First-principles data

When Cl at the Σ5 (001) twist grain boundary in fcc Ir (one solute per 0.74 nm² of GB, occupying the Ir site that is most compressed) is calculated with DFT (r2SCAN) (remark: this method missed its lab check), the solute binding energy relative to a substitutional site in bulk Ir, negative if bound is -0.03 eV.